Calculations on a C_N center (next to 3 Ge) in Ge3N8Si3 (space group P-6) (1 in every 16 substituted) with LDA yield a net spin moment of the cell of 0.994 μB and a largest spin moment on one atom of 0.730 μB. With r2SCAN, we obtain for the (1 0 0) facet of ThCr2Si2-type As2BaPd2 (space group I4/mmm) (4.5 Å thin film) a density of states within about 0.2 eV of the Fermi level of 0.511 states/eV per atom.